| Formula | Symmetry | Case | Functional | E_vac − E_CBM [eV] | measured |
|---|---|---|---|---|---|
| strontium mercury oxide SrHgO₂ | - | (11-20) film, ≈12-Å-thick layer | DFT-PBEsol | 2.4 | - |
| (0001) hexagonal beryllium oxide BeO surface | P6₃/m | film thickness 4.1 Å | DFT (r2SCAN) | 1.4 | BeO (P63mc): electron affinity = 1.5 eV |